DFT (r2SCAN) gives MgRh₆As₄ (space group P6̄m2, hexagonal) a net spin moment of 0.00 Bohr magnetons per atom.